Simulation summary

crystal  symmetry  method  remark  formation energy referenced to the I41/amd phases of PbO$_2$ and ZrO$_2$ [meV/atom]
ZrPb$_3$O$_8$  C222  AM05  doubtful: it includes the strain energy of another functional's geometry  17.44